Compound	Space group	Functional	Remark	Result
Ca3Se2Te	P-3m1	PBEsol+D3	-	electron effective mass m* 0.35 m_e
TaPtGa	P63/mmc	r²SCAN	-	ρ 15.70 g/cm³; mean nearest-neighbour distance 2.631 Å; a-axis length 4.400 Å; c 5.624 Å; Ta-site bond length averaged over the 14 nearest neighbours 2.890 Å
iron gallium carbide (Fe2GaC)	C2/m	r²SCAN	not the ground state	Fe-site bond length averaged over the 3 nearest neighbours 1.918 Å
ScSbS2F2	Pmn21	SCAN+rVV10	-	directionally averaged hole effective mass (harmonic mean) 1.210 m_e
titanium nickel phosphide (TiNi5P)	P4/mmm	PET-OMat-S (machine-learned potential)	-	stiffness matrix element C44 92.47 GPa; νH 0.315; polycrystalline longitudinal sound velocity 6.231 km/s; vt (polycrystal) 3.239 km/s; elastic-constant Debye temperature TD 474.3 K
ordered Hf1.5Ti0.5CN	P4mm	BEEF-vdW	-	electronic DOS in a window of about ±0.2 eV centered on the Fermi energy 0.251 states/eV per atom
Na2YScSe3S	Pm	PBEsol	-	static dielectric constant κ 16.0
francium rubidium silver phosphide (FrRb2Ag3P2)	R-3m	PBEsol	doubtful	static dielectric constant κ 12.7